At the DFT-PBEsol level, diffusion of Fe along the boundary of a Σ7 (321)[-111] symmetric tilt bicrystal of fcc Al (remark: the same calculation in r2SCAN missed its lab check) shows an energy of the substitutional Fe above the most stable state of Fe there of 0.50 eV and an energy of the Fe interstitial or interstitialcy above the most stable state of Fe there of 0.00 eV.